formula  space group  case  functional  remark  result
perovskite-type CdSnO₃  -  space group Pnma, zero stress, pseudocubic axes with a ≤ b ≤ c  DFT (PBEsol)  the same calculation in r2SCAN+rVV10 missed its lab check; the gap is narrow, which makes responses unsure  relative weight of the soft mode in the phonon part of the permittivity (E ∥ a) 0.11; Δε_soft/ε_ion along b 0.11; relative contribution of the soft mode to the lattice dielectric constant along c 0.91
N1 Ta2  P3̄1m, No. 162  vacancy-assisted Ru migration, substituting for Ta, as a complex with a vacant Ta site  optB86b-vdW on r²SCAN geometries  the same calculation in r2SCAN missed its lab check  diffusion activation energy at constant vacancy concentration 2.75 eV
CpH adsorbed on Al-terminated Al3Ti(110)  -  -  rev-vdW-DF2  -  change in zero-point energy upon adsorption 0.02 eV; net charge of the adsorbed species by Bader analysis -0.88 e; adsorption-induced work function shift Δφ for a surface area of 1.4 nm² per adsorbate -0.19 eV; highest adsorbate normal-mode frequency (harmonic approximation) 3112 1/cm
Ir  Fm-3m  cleavage on the (311) plane, cut between atomic planes 1.16 Å apart  r2SCAN meta-GGA  -  surface broken bond density D_b 57.2 per nm²; longitudinal elastic constant normal to the plane 689 GPa
Hf1 Si2  Cmcm, No. 63  silicon atoms randomly occupying hafnium lattice sites, 18% of Hf sites, equivalent to 5.9 per 100 total lattice sites  DFT (PBEsol)  many defects may have changed form on relaxing  root-mean-square displacement of atoms from their ideal lattice positions 0.24 Å; largest principal strain against the perfect crystal at equal volume (in any cell, uncertain by up to 2 points) 0.7 %
amorphous InGaZnO₄ generated with a cooling rate of 3 K/ps  -  In atom (neighbours O at 2.05, 2.16, 2.19 and 2.37 Å; nearest metal Zn at 2.95 Å; 2.04 Å from the defect) at an O vacancy holding one H (charge 0; as H on metal; the missing O was bonded to 1 In, 1 Ga and 1 Zn; nearest metals Ga at 2.0 Å, In at 2.0 Å, Zn at 2.1 Å, Zn at 2.8 Å and Ga at 3.0 Å)  r2SCAN meta-GGA  a learned potential made the glass; it may ionize in a larger cell; this form is never the stable one in HSE06  N_s↑ − N_s↓ in the atom's PAW sphere 0.049 electrons; n_p↑ − n_p↓ within the atomic PAW sphere 0.026 electrons; spin-up minus spin-down d occupation in the atom's PAW sphere 0.005 electrons
gaseous Si(OMe)2  -  name: dimethoxosilicon  ωB97X-D3(BJ)  -  ZPE correction 2.330 eV
baddeleyite (ZrO₂)  -  O self-interstitial, charge +2, C1 symmetry, local vibrational mode: the only one  r2SCAN meta-GGA  may lie within the host's longitudinal optical band  kinetic energy distribution (KED) fraction for the O atom in the defect 0.50; fraction of the mode's kinetic energy on one O atom 1.46 Å from the defect O atom 0.29; fraction of the mode's kinetic energy on one O atom 1.49 Å from the defect O atom 0.17
low quartz (SiO₂)  -  Mg-N pair (Mg(Si)–N(O)), charge 0, spin 1/2, about C1 symmetry, nucleus: O with 2 Si at 1.60 to 1.62 Å, 2.76 Å from the atom with the most spin  r²SCAN on HSE06 geometries  -  nuclear quadrupole coupling constant of ¹⁷O -5.38 MHz; Voronoi spin population of the atom 0.015 electrons
the aqueous cleavage of the Si-Si bond of Si(SiH3)(OH)2-SiH3 (a cluster model of silicon) by acid hydrolysis with H3O⁺  -  3 further explicit waters, etchant at 1 mol/L, direct path with no adduct  r²SCAN-D4/SMD//B3LYP-D4  this method missed its lab check; the change with temperature is unreliable; probably too high, as the hydronium must stay beside the bond  decadic logarithm of the Eyring–Polanyi rate per bond in s⁻¹ at 80 °C with etchant at 1 mol dm⁻³ -8.4; decadic logarithm of the Eyring–Polanyi rate per bond in s⁻¹ at 160 °C with etchant at 1 mol dm⁻³ -6.4
C1 Nb1  Fm3̄m, No. 225  shear displacement of 1/2[110] across the (001) slip plane  r2SCAN meta-GGA  -  Burgers vector magnitude of the slip 3.169 Å
TiHN* decomposition to TiH* + N* on the mixed N–Ti termination of TiN(100)  -  -  rev-vdW-DF2  this method missed its lab check; the saddle has no imaginary mode on a rigid slab  barrier height from the adsorbed reactant to the transition state 3.19 eV
the gas-phase reaction Al(EtCp)Cl2 → Al(CH3)Cl2 + cyclo[C(CH2)CHCHCHCH]  -  -  RPBE//PBE0-D3(BJ)  not checked against measurements  enthalpy of reaction at 298 K 89.8 kJ/mol
F_S in free-standing monolayer GaS  -  -  HSE06 hybrid DFT  not checked against measurements  formation energy of the neutral defect, referenced to F₂ gas and α-S -0.49 eV
amorphous In-Ga-Zn-O (In:Ga:Zn = 3:1:1)  -  42 In atoms, pristine, quenched model 2  HSE06 on r²SCAN geometries  such values missed their lab check, which had only other elements; a learned potential made the glass  overall mean magnitude of the ¹¹⁵In NMR quadrupolar coupling C_Q 217 MHz; mean abs(C_Q) of ¹¹⁵In (15 sites, In–O CN = 5) 234 MHz; mean abs(C_Q) of ¹¹⁵In (25 sites, In–O CN = 6) 209 MHz
amorphous In-Ga-Zn-O (In:Ga:Zn = 2:1:1)  -  In atom (neighbours O at 2.03, 2.17, 2.18, 2.18 and 2.20 Å; nearest metal Zn at 2.77 Å; 2.17 Å from the defect) at an O vacancy (charge +1; the missing O was bonded to 1 In, 1 Ga and 1 Zn; nearest metals Zn at 1.7 Å, Ga at 2.0 Å, In at 2.2 Å, Ga at 2.8 Å and Zn at 3.5 Å)  HSE06 on r²SCAN geometries  not checked against measurements; a learned potential made the glass; it may ionize in a larger cell; this method's Ga and In couplings were 30 to 70% too small in two measured radicals; the isotropic part lacks core polarization; this form is never the stable one in HSE06  A_iso(¹¹⁵In) 590 MHz; weakest principal hyperfine coupling to the indium-115 nucleus 544 MHz; ¹¹⁵In hyperfine coupling tensor principal component (intermediate in magnitude) 546 MHz; ¹¹⁵In hyperfine coupling tensor principal component (largest in magnitude) 679 MHz